Calculated properties

Compound; Symmetry; Method; Result
In3PAs2; I-4m2; LDA; "D_calc 5.469 g/cc; average nearest-neighbor distance 2.575 angstrom; cell parameter a 4.225 angstrom; c 17.87 angstrom; average nearest-neighbor distance at the 4-coordinate In site 2.585 angstrom"
Ba2TiSnO6; Fm-3m; HSEsol; calculated band gap 4.26 eV